Simulation summary

orthorhombic Zn<sub>4</sub>Te<sub>2</sub>SSe (space group Amm2), under 2 GPa pressure / DFT-PBEsol / electron effective mass m* 0.12 m0
orthorhombic ordered W<sub>0.25</sub>Mo<sub>0.75</sub>Te<sub>2</sub> (space group Imm2), under 4.5 GPa pressure / r2SCAN+rVV10 (remark: doubtful) / electron effective mass m* 0.42 m0
Ga8P5As3 (space group Pm) / r2SCAN+rVV10 / electron effective mass m* 0.17 m0
tetragonal Ba<sub>2</sub>ZrTiO<sub>6</sub> (space group P4/mmm) / DFT (r2SCAN) / electron effective mass m* 0.67 m0